[DFT-PBEsol] Mn3Zn2O8 (P6_3mc), Al_Zn (6-fold site), sublattice concentration 1/4: unit cell dimension a = 5.685 angstrom, c-axis length = 9.115 angstrom, ⟨d⟩ from the doped site to its 6 NNs = 1.934 angstrom, volume change per atom = -2.598 %